Within r2SCAN, quasi-harmonic to first order, Pd₅PbAs [P4/mmm] is found to have a mean linear thermal expansion at 300 K by r2SCAN of 14.1 10⁻⁶/K, a mean linear thermal expansion from 300 to 1000 K by r2SCAN of 14.4 10⁻⁶/K, a mean Grüneisen parameter at 300 K by r2SCAN of 2.51 and a thermal pressure coefficient at 300 K by r2SCAN of 6.04 MPa/K.
Within r2SCAN+rVV10, quasi-harmonic to first order, chalcopyrite CdSiAs₂ [I4̄2d] is found to have a mean linear thermal expansion at 300 K by r2SCAN of 5.3 10⁻⁶/K, a mean linear thermal expansion from 300 to 1000 K by r2SCAN of 6.0 10⁻⁶/K, a mean Grüneisen parameter at 300 K by r2SCAN of 0.70, a thermal pressure coefficient at 300 K by r2SCAN of 1.11 MPa/K, a thermal expansion along a at 300 K by r2SCAN of 8.0 10⁻⁶/K and a thermal expansion along b at 300 K by r2SCAN of 8.0 10⁻⁶/K.
Within r2SCAN, quasi-harmonic to first order, Ca₃Ga₅ [Cmcm] is found to have a mean linear thermal expansion at 300 K by r2SCAN of 17.2 10⁻⁶/K, a mean Grüneisen parameter at 300 K by r2SCAN of 1.47, a thermal pressure coefficient at 300 K by r2SCAN of 2.64 MPa/K, a thermal expansion along a at 300 K by r2SCAN of 14.9 10⁻⁶/K, a thermal expansion along b at 300 K by r2SCAN of 19.5 10⁻⁶/K and a thermal expansion along c at 300 K by r2SCAN of 17.1 10⁻⁶/K.
Within r2SCAN, quasi-harmonic to first order, YZr4N4 [I4/m] is found to have a mean linear thermal expansion at 300 K by r2SCAN of 6.5 10⁻⁶/K, a mean linear thermal expansion from 300 to 1000 K by r2SCAN of 7.5 10⁻⁶/K, a mean Grüneisen parameter at 300 K by r2SCAN of 1.54 and a thermal pressure coefficient at 300 K by r2SCAN of 3.76 MPa/K.